Simulation summary

According to MS-B86bl, Nb3TiRh2 (P4mm) has a ΔE_f of -0.34 eV per atom.
At the HSE12s level, ZrNb2N (No. 129) (remark: without LO-TO splitting) shows a highest-frequency Γ mode without LO–TO splitting of 560 cm⁻¹.
According to WC, epsilon-Ti2N (-1.5% uniaxial strain along [110]) has an electronic density of states near the Fermi level (within about 0.2 eV) of 0.490 states/eV per atom.
At the PBEsol level, CsPdI3 (No. 12) shows a polycrystalline transverse sound velocity of 0.908 km s⁻¹ and a Debye temperature from elastic constants of 86.68 K.
At the N12 level, FePdPt2 (P4/mmm) (-0.75% uniaxial strain along [110]) shows a V/N of 14.3 Å³ per atom.
According to r2SCAN, LaZnInGa2 (No. 44) (on the lattice of LaAuInGa2) has a λ_ep of 0.293 and an electronic MFP λ_e (T = 300 K) of 10.29 nm.
At the PBEsol level, CsVBr6 (No. 12) shows a frequency of the lowest Γ-point optical mode (negative values denote imaginary frequencies) of 25.51 cm⁻¹.
At the PET-OMat-S (machine-learned potential) level, MoZn8 (I4/mmm) shows a V/N of 14.7 Å³ per atom.
According to PBEsol, FrCs5H2F4 (No. 12) has a compression modulus of 19 GPa.
At the r2SCAN level, CoGa2Se4 (No. 121) shows a magnetization M of 0.00 μB per atom.
According to TPSS, δ-WN has an electronic density of states near the Fermi level (within about 0.4 eV) of 0.529 states/eV per atom.
According to r2SCAN, NaH3N3C3O3Cl (R3m) (-0.75% biaxial strain in the (0001) plane) has a static dielectric constant κ of 4.0.
At the rigid-ion Morse (force field) level, Mg3NiO4 (No. 221) (+1.5% uniaxial strain along [110]) shows a highest Γ-point phonon frequency of the simulation cell of 694.4 cm⁻¹, a strain energy of 1.687 meV atom⁻¹ and an axial stress under uniaxial loading (tensile positive) of 3.777 GPa.
At the N12 level, SbNO (No. 9) shows a V/N of 20.9 Å³ per atom.
At the PBEsol level, KNaCa2F2Br4 (No. 38) shows a compression modulus of 25 GPa.
According to PBEsol, Cs4TlCl5 (No. 79) (-1.2% uniaxial strain along [100]) (remark: without LO-TO splitting) has a highest-frequency Γ mode without LO–TO splitting of 128 cm⁻¹.
According to r2SCAN, BaSr2ZnSi2O8 (No. 164) (-2.25% biaxial strain in the (11-20) plane) (remark: without LO-TO splitting) has a highest-frequency Γ mode without LO–TO splitting of 1046 cm⁻¹.
According to HSEsol, MnCu2SnTe3Se (Cm) (remark: doubtful) has a computed band gap of 0.59 eV.
According to HSE06, Ag4TiTeS3 (Cm) has a density of 5.338 g/cm³, a mean nearest-neighbour distance of 2.450 Å, a lattice parameter a of 8.824 Å, a lattice constant b of 8.594 Å, a c-axis lattice parameter of 7.194 Å and a β (conventional cell) of 126.7 deg.
According to PBEsol, Au6SnSb (Fm-3m) has a room-temperature resistivity of 23.7 μΩ-cm.
At the HSE06 level, CuAuSn (No. 107) shows a ΔE_f of -0.03 eV per atom.
At the PBEsol level, B4P3Sb (No. 156) (+0.5% uniaxial strain along [1-100]) shows a strain energy of 0.237 meV atom⁻¹ and an axial stress under uniaxial loading (tensile positive) of 1.401 GPa.
At the TASK level, Ag2GaAlO4 (No. 187) (remark: doubtful) shows a m_h* (harmonic average over directions) of 1.304 m_0.
At the SOGGA11 level, Cs2ScAlTe4 (No. 5) (+3% biaxial strain in the (001) plane) (remark: doubtful: it relaxed to a cell whose proportions differ from the given one's by over 8%) shows a strain energy of 4.057 meV atom⁻¹ and an average in-plane normal stress (+ tensile, − compressive) of 0.392 GPa.
According to HSE06+D3(BJ), BiRhCl6 (C2) (on the lattice of BiRhBr6) has a computed smallest valence-to-conduction band gap at the same k-point of 2.946 eV.
According to r2SCAN, TiW2MoSi8 (No. 65) has a room-temperature resistivity of 19.6 μΩ-cm.
At the Stillinger-Weber (force field) level, CdHgZn2S4 (No. 111) shows a Voigt–Reuss–Hill shear modulus of 27.60 GPa, an isotropic Young's modulus in the Voigt–Reuss–Hill (VRH) scheme of 73.83 GPa, a C11 of 110.4 GPa, a C12 of 67.54 GPa, a C13 of 56.46 GPa and a C33 of 101.9 GPa.
According to optB86b-vdW, TaPdGe (No. 186) has a V/N of 16.0 Å³ per atom.
According to MACE-MPA-0 (machine-learned potential), BaSrCrTaO6 (No. 216) (at 2 GPa) (remark: not the ground state) has a V/N of 13.1 Å³ per atom.
At the r2SCAN level, Ca2SeH2 (I4/mmm) (on the lattice of Sr2SeH2) shows a frequency of the lowest Γ-point optical mode (negative values denote imaginary frequencies) of 22.24 cm⁻¹, a one-third of the trace of the high-frequency dielectric tensor of 4.848, a direction-averaged n(0) of 2.202 and an optical anisotropy Δn (n_e − n_o) of -0.016.
At the MS-PBEl level, MnCoNiZn (No. 216) shows a V/N of 11.6 Å³ per atom.
According to TM, Mg3Hf2Ru (No. 123) has a ΔE_f of -0.15 eV per atom.